Calculated properties

Q: What does r2SCAN give for CoMnBaAs2 in I-4m2, No. 119?
A: The partial DOS of Ba 5d states at E_F per eV and Ba atom is 0.049, the partial DOS of Mn 3d states at E_F per eV and Mn atom is 0.11, the partial DOS of Co 3d states at E_F per eV and Co atom is 0.24, the partial DOS of As 4s states at E_F per eV and As atom is 0.004 and the partial DOS of As 4p states at E_F per eV and As atom is 0.12.

Task: estimate the r2SCAN result for PtNb3N in Cmcm, No. 63.
Answer: NN Nb–N separation 2.15 Å and NN Nb–Pt separation 2.74 Å

Task: estimate the HSE06 result for MoVLiO4Cl in P21/m, No. 11.
Answer: calculated direct band gap 1.98 eV

Q: What does r2SCAN give for ZrRuAl in Pnma?
A: The mean ε2 over 800–2500 nm (interband only, no Drude term) is 45.

Q: What does r2SCAN give for La3RhIrPdSn3 in P-6?
A: The ħω_p (intraband, unscreened) is 2.77 eV, the minimum unscreened plasma energy over polarizations is 2.57 eV, the lowest-energy plasmon is 13.40 eV, the solar absorptance of an opaque sample is 50 %, the T_vis of a 10 nm film is 24 % and the spectral extent of optical hyperbolicity is 0.00 eV.

Task: estimate the r2SCAN result for Mg23Ba6 in Fm-3m, No. 225.
Answer: C11 45.8 GPa, C12 16.1 GPa and C44 19.7 GPa

Q: What does r2SCAN shifted to the HSE06 gap give for ordered Mg0.75Cd0.25CO3 in R32, No. 155?
A: The refractive index for 589 nm light polarised normal to the c axis is 1.74 and the RI at 589 nm (along c) is 1.54.

Q: What does r2SCAN+rVV10 give for BaPaTaS6 in P-31c?
A: The formation energy relative to the convex hull is 52 meV/atom, the cohesive energy of the solid is 5.65 eV per atom, the density ρ is 4.89 g cm⁻³ and the formation energy with SOC is -1.671 eV per atom.

Task: estimate the r2SCAN result for Ga2Ni4V3 in P-3m1, No. 164.
Answer: V_zz(Ga) -2.04 ×10²¹ V/m², η of the EFG at Ga 0.00, magnitude of e²qQ/h at the Ga site 8.45 MHz and highest zero-field quadrupole resonance frequency of the Ga nuclei 4.23 MHz

Q: What does r2SCAN+rVV10 give for Rb5AuO2S in P4/mmm?
A: The electron band mass is 1.00 mₑ.

Task: estimate the r2SCAN result for HfNi9Zn2 in P4/mmm.
Answer: ΔE_f -0.2 eV per atom

Q: What does r2SCAN give for PdCo2Zr2Hf5 in P4/mbm, No. 127?
A: The partial DOS of Hf 5d states at E_F per eV and Hf atom is 0.82, the partial DOS of Zr 4d states at E_F per eV and Zr atom is 1.43, the partial DOS of Co 3d states at E_F per eV and Co atom is 0.37 and the partial DOS of Pd 4d states at E_F per eV and Pd atom is 0.33.

Q: What does r2SCAN give for AgPt2RhSc4 in R-3m, No. 166?
A: The partial DOS of Sc 3d states at E_F per eV and Sc atom is 0.45, the partial DOS of Rh 4d states at E_F per eV and Rh atom is 0.33, the partial DOS of Pt 5d states at E_F per eV and Pt atom is 0.23 and the partial DOS of Ag 4d states at E_F per eV and Ag atom is 0.046.

Q: What does r2SCAN+rVV10 give for Hg3TlSb2Br3 in Pbcm, No. 57?
A: The electron band mass is 0.28 mₑ.

Task: estimate the r2SCAN result for Pd5HfSb in P4/mmm, No. 123.
Answer: unscreened plasma frequency 2.55 eV, RMS Fermi velocity 3.73 ×10⁵ m/s, product of resistivity and mean free path 31.2 ×10⁻¹⁶ Ω m², ħω_p,min 2.18 eV, largest intraband plasma frequency 2.72 eV and ρλ product along the best axis 26.1 ×10⁻¹⁶ Ω m²

Q: What does r2SCAN give for VCoRhGe in I-4m2?
A: The C11 is 267 GPa, the C12 is 172 GPa, the C13 is 190 GPa, the C33 is 310 GPa, the C44 is 83.6 GPa and the C66 is 118 GPa.

Task: estimate the r2SCAN result for ZnPdY in Cmcm, No. 63.
Answer: average volume of yttrium atoms by Bader partitioning 16.0 Å3, average volume of palladium atoms by Bader partitioning 24.6 Å3 and average volume of zinc atoms by Bader partitioning 17.6 Å3

Q: What does HSE06 give for ZnIO4H in Cc, No. 9?
A: The calculated direct band gap is 5.21 eV, the calculated band-gap energy (incl. SOC) is 4.88 eV and the calculated minimum direct band gap with spin-orbit coupling is 5.08 eV.

Q: What does r2SCAN give for In3Pt2IrMg3 in P-62m, No. 189?
A: The G is 22.9 GPa, the Young's modulus (Y) is 62.5 GPa, the Poisson coefficient is 0.36, the density ρ is 9.99 g cm⁻³, the bulk modulus of elasticity is 40.7 GPa and the A^U is 12.

Task: estimate the r2SCAN result for BiCoSe in Pmn21.
Answer: compression modulus 83 GPa

Q: What does r2SCAN+U give for MgMn2O4 in I41/amd?
A: The V_zz(Mg) is -0.52 ×10²¹ V/m², the η of the EFG at Mg is 0.23, the magnitude of e²qQ/h at the Mg site is 2.51 MHz, the highest zero-field quadrupole resonance frequency of the Mg nuclei is 0.745 MHz, the V_zz(Mn) is 1.68 ×10²¹ V/m² and the η of the EFG at Mn is 0.88.

Q: What does r2SCAN give for InRhY4 in F-43m, No. 216?
A: The NN Y–Rh separation is 2.82 Å, the NN In–In separation is 3.21 Å and the NN Y–In separation is 3.25 Å.

Q: What does r2SCAN give for Fe4Mo in I4/m, No. 87?
A: The C11 is 311 GPa, the C12 is 133 GPa, the C13 is 155 GPa, the C33 is 273 GPa, the C44 is 105 GPa and the C66 is 85.1 GPa.

Task: estimate the r2SCAN result for GaNb5Si2 in I4/mcm, No. 140.
Answer: R(450 nm) 50 %, R(550 nm) 50 %, R(633 nm) 52 % and R(650 nm) 53 %